Simulation summary

Within r²SCAN, a neutral F interstitial (Fᵢ) in HfCu₃Cs₂F₁₂ (R3̄m) (36-atom cell) (remark: not the ground state) is found to have a total spin magnetic moment of the cell of 7 Bohr magnetons and a maximum local spin moment of 0.996 Bohr magnetons.